Pt₂Pd₆Cr (P1̄) | DFT-r2SCAN | field gradient Vzz (Cr) -0.59 ×10²¹ V/m² | field gradient's asymmetry (Cr) 0.59 | quadrupole coupling size (Cr) 2.15 MHz | field gradient Vzz (Pt) 3.14 ×10²¹ V/m² | field gradient's asymmetry (Pt) 0.93